First-principles data

Task: estimate the PBE result for Ba2SnTiO6 (P4/mmm) (+0.5% biaxial strain in the (110) plane).
Answer: ε$_{zz}$ (z normal to the (110) plane) -0.285 %